Computed values

At the DFT-HSE06 level, a N atom occupying an O lattice site (N_O) in vanadia in Cc, No. 9 (site 4a at 0.33 0.5 0.32) (remark: further charges may be stable) shows a transition level above valence band (+3/+2) of 1.04 eV, a transition level below conduction band (+3/+2) of 1.93 eV, a transition level above valence band (+2/+1) of 1.90 eV, a transition level below conduction band (+2/+1) of 1.08 eV, a transition level above valence band (+1/-1) of 2.11 eV and a transition level below conduction band (+1/-1) of 0.87 eV.
According to DFT-r2SCAN, the (110) surface of Sc2AuGa2 in P4/mbm (ending in half a plane of Sc over 2 Au) has a work function of 3.4 eV.
According to DFT-r2SCAN, the NiRuSc (101) surface in Imma, No. 74 (outermost layer half a plane of Ni, subsurface Sc) has an outer atoms move out from slab middle (Ni) of -0.11 Å.
At the DFT-r2SCAN level, the (017) surface of Sr3Ni4Ge4 in Immm (ending in Ni over Ni and Ge) shows a tensile surface stress averaged over directions of 0.2 N/m.
According to r2SCAN with HSE06 band edges, a S-on-Bi antisite (SBi) in Bi₂In₄S₉ in P-3c1, No. 165 has a transition level above valence band (+1/0) of 0.66 eV, a transition level below conduction band (+1/0) of 1.29 eV, a transition level above valence band (0/-1) of 0.72 eV, a transition level below conduction band (0/-1) of 1.23 eV, a transition level above valence band (-1/-3) of 1.35 eV and a transition level below conduction band (-1/-3) of 0.60 eV.
At the PBE0 level, the S–C complex (SO–CSi) in α-quartz silicon dioxide (remark: C_Si–S_O(-2) can rearrange into a lower defect; some electrons of C_Si–S_O(-2) may be the host's own; C_Si–S_O can rearrange into a lower defect; the host may rearrange around C_Si–S_O(-2); some electrons of C_Si(-2) may be the host's own; the host may rearrange around C_Si(-2)) shows a binding energy (positive if they attract) (C_Si(-2) + S_O(0) → C_Si–S_O(-2)) of 1.63 eV.
According to DFT-r2SCAN, FeGe2 in I4/mcm has a net magnetic moment of 0.0 μB/atom.
At the DFT-r2SCAN level, HfRhGa in P-62m shows a volume of 17 Å³/atom.
At the DFT-HSE06 level, the AgNiO₈S₂ (001) surface in P-1, No. 2 (outermost layer half a plane of Ag, subsurface O, from the bulk band edges) shows an ionization energy of 7.0 eV.
At the r2SCAN+rVV10 with HSE06 band edges level, the Sc vacancy (VSc) in S₂Sc₂Te in Immm, No. 71 (remark: further charges may be stable) shows a zero phonon line (electron capture at charge -2) of 1.08 eV.
At the DFT-r2SCAN level, the (100) surface of ThNiSn in F-43m (ending in half a plane of Ni over ThSn) shows a tensile surface stress averaged over directions of 0.2 N/m.
At the r2SCAN with HSE06 band edges level, the O vacancy (VO) in B₆O₁₃Zn₄ in I-43m, No. 217 (site 24g at 0.14 0.14 0.42) (remark: further charges may be stable) shows a transition level above valence band (+2/0) of 3.63 eV and a transition level below conduction band (+2/0) of 1.84 eV.
At the r2SCAN with HSE06 band edges level, a vanadium atom occupying a Pt lattice site in BaPt₂S₃ in P4₁2₁2, No. 92 (remark: further charges may be stable) shows an emission width at 300 K (electron capture at charge +1) of 0.43 eV.
At the r2SCAN with HSE06 band edges level, Cd vacancy in Cd3O2S in Cc (site 4a at 0.06 0.23 0.51, in the growth that favours it most) (remark: further charges may be stable) shows a formation energy with Fermi level at valence band top (charge +4) of -1.78 eV, a formation energy with Fermi level at valence band top (charge +3) of -0.84 eV, a formation energy with Fermi level at valence band top (charge +2) of 0.18 eV, a formation energy with Fermi level at valence band top (charge +1) of 1.27 eV and a formation energy with Fermi level at valence band top (charge 0) of 2.40 eV.
According to r2SCAN+rVV10, magnesium thiogallate in R-3m, No. 166 has an energy above hull of 10 meV/atom, a cohesive energy of 3.96 eV/atom and a density of 3.36 g/cm³.
According to DFT-r2SCAN, the (10-10) surface of Zr5Ge3 in P63/mcm (ending in Ge over Zr) has a work function of 4.3 eV.
At the DD-RSH-CAM level, interstitial H in 3R-MoSeS in R3m shows a transition level above valence band (+1/0) of 1.03 eV, a transition level below conduction band (+1/0) of 0.31 eV, a transition level above valence band (0/-1) of 1.32 eV and a transition level below conduction band (0/-1) of 0.02 eV.
According to DFT-HSE06, the Sn–Sn complex (SnC–SnC) in carbon in Fd-3m, No. 227 (remark: Sn_C–Sn_C(+2) may not be converged) has a binding energy (positive if they attract) (Sn_C(0) + Sn_C(0) + 2 h⁺ → Sn_C–Sn_C(+2)) of -1.38 eV.
According to r2SCAN on a learned potential's paths, diffusion of interstitial Ba in tetragonal perovskite barium titanium oxide (ion charge: 2, path: the easiest that leads in all three directions) has a migration barrier in all three directions of 1.23 eV.
According to DFT-HSE06, the vacancy–Al complex (VSi–AlSi) in 4H-silicon carbide in P6₃mc, No. 186 (remark: Al_Si–v_Si(0) can rearrange into a lower defect; Al_Si–v_Si can rearrange into a lower defect) has a net spin moment (charge 0) of 1 μB.
At the DFT-r2SCAN level, the ordered Ba₀.₇₅Sr₀.₂₅TiO₃ (100) surface in I4mm, No. 107 (outermost layer half a plane of Ti₄O₈, subsurface Ba₃SrO₄) shows a surface energy of 1.2 J/m2.
According to DFT-r2SCAN, AsGePZn in I2₁2₁2₁, No. 24 has a nearest neighbours (Ge–P) of 2.35 Å, a nearest neighbours (Zn–P) of 2.37 Å and a nearest neighbours (Ge–As) of 2.42 Å.
At the r2SCAN with HSE06 band edges level, N on O's site in MoO3 in P63/m (site 6h at 0.5 0.42 0.25) (remark: further charges may be stable) shows an emission width at 300 K (hole capture at charge -1) of 0.57 eV.
At the DFT-HSE06 level, the H–N complex (Hᵢ–N_O) in argutite (germanium oxide) shows a transition level above valence band (+1/0) of 0.39 eV and a transition level below conduction band (+1/0) of 3.35 eV.